DFT results

double perovskite tricalcium tellurate, holes in the valence band by r²SCAN + spin-orbit coupling → thermopower S with 1e+18 carriers/cm³ at 300 K 771 μV K⁻¹, thermopower S with 1e+19 carriers/cm³ at 300 K 573 μV K⁻¹, thermopower S with 1e+20 carriers/cm³ at 300 K 376 μV K⁻¹, thermopower S with 1e+21 carriers/cm³ at 300 K 183 μV K⁻¹
Cu2InGaO4 in P-3m1, holes by r²SCAN + spin-orbit coupling (remark: The undoped crystal's own electrons and holes change the coefficient by 10 μV/K or more up to 10¹⁸ per cm³ at 600 K and up to 10¹⁹ at 900 K, and the second set's often at heavier doping and lower temperature too. Those values, of which some even have their sign reversed, hang on the gap, and on giving electrons and holes the same relaxation time. r2SCAN usually makes a gap too narrow. HSE06 gives these bands a gap of 1.86 eV) → thermopower S with 1e+18 carriers/cm³ at 300 K 831 μV K⁻¹, thermopower S with 1e+19 carriers/cm³ at 300 K 633 μV K⁻¹, thermopower S with 1e+20 carriers/cm³ at 300 K 434 μV K⁻¹, thermopower S with 1e+21 carriers/cm³ at 300 K 234 μV K⁻¹
KCd(CO3)F in P-6c2, holes by r²SCAN + spin-orbit coupling (remark: The holes are so heavy that they may hop rather than move in bands, which the calculation assumes) → peak thermoelectric power factor per relaxation time at 300 K 23 ×10¹⁰ W/(m K² s), peak thermoelectric power factor per relaxation time at 600 K 21 ×10¹⁰ W/(m K² s), peak thermoelectric power factor per relaxation time at 900 K 18 ×10¹⁰ W/(m K² s)
MnAl2SeS3 in No. 1 by r²SCAN and HSE06 → largest squared electromechanical coupling factor for thickness-shear vibration 1.6 %, maximum effective transverse piezoelectric coefficient e31,f 0.25 C/m2, energy-harvesting figure of merit FOM_max 0.92 GPa